Simulation summary

- Sn₂WMoS₈ (Pmm2, no. 25), Sb_Sn defect (site 1 of 2), sublattice concentration 1/4: rVV10 lattice constant a 3.431 Å, cell parameter along the b axis 11.80 Å, length of lattice vector c 6.454 Å, avg. dopant–NN distance (6 neighbors) 2.748 Å, relative change in volume per atom 0.313 %
- ordered HfS₁.₅Se₀.₅, 2D sheet: r²SCAN lattice constant a 3.674 Å, cell parameter along the b axis 12.70 Å, mean nearest-neighbour distance 2.554 Å, distance between the outermost atomic planes 3.305 Å, mean Hf–neighbor distance (6 nearest neighbors) 2.573 Å